Computed values

Calculations on the etch step (*O)2SiF2 + HF(g) + NH3(g) → (*O)SiF3 + *OH + NH3(g) (HF breaking the Si-O back bond, with NH3 as the proton's relay; once the site has reacted with 1 HF) on α-quartz SiO2(10-10) with 7.6 × 10¹⁴ vicinal silanols cm⁻² (1.31 nm² cell) with transition-state theory on r2SCAN+rVV10 (remark: this method missed its lab check on barriers; a lower path may exist; a proton is already shared or passed in the adsorbed state; the products lie above the transition state) yield a log10 of the rate constant of crossing the barrier in s⁻¹ (from the adsorbed state, 25 °C) of -3.1, a log10 of the rate constant of crossing the barrier in s⁻¹ (from the adsorbed state, 250 °C) of 3.9 and a log10 of the rate constant of crossing the barrier in s⁻¹ (from the adsorbed state, 600 °C) of 7.6.
With transition-state theory on HSE06-D3(BJ)//r2SCAN+rVV10, we obtain for the reaction N-H* + VCl4 → N-VCl3* + HCl (first ligand exchange) on β-Si3N4(0001), surface coverage 6.0 NH2 nm⁻² and 6.0 NH nm⁻² (1.50 nm² cell) (remark: r2SCAN+rVV10 missed its lab check on barriers; a lower path may exist) a log10 of the rate constant of crossing the barrier in s⁻¹ (from the adsorbed state, 400 °C) of 6.7.
Calculations on the reaction C2H5* + H* → C2H6(g) (recombinative desorption) at two bonded surface atoms (In-C2H5 and N-H) on InN (10-10) surface, otherwise clean (1.61 nm² cell) with transition-state theory on HSE06-D3(BJ)//r2SCAN+rVV10 (remark: r2SCAN+rVV10 missed its lab check on barriers) yield a log10 of the rate constant of crossing the barrier in s⁻¹ (400 °C) of -4.3, a log10 of the rate constant of crossing the barrier in s⁻¹ (550 °C) of -1.1 and a log10 of the rate constant of crossing the barrier in s⁻¹ (700 °C) of 1.2.